Simulation summary

HSE06 predicts that GaAl4As2N3 [C2] has a theoretical min. direct gap of 2.209 eV.
DD-RSH-CAM predicts that CuAlSnSe4 [I-4] (+2% biaxial strain in the (001) plane) has a theoretical min. direct gap of 2.240 eV.
HSE06 predicts that InSbV2O8 [P2] has a theoretical min. direct gap of 3.635 eV.
DD-r2SCANH gives Cs2RbAlF6 (cesium rubidium aluminum fluoride) [Fm-3m] a theoretical min. direct gap of 12.45 eV.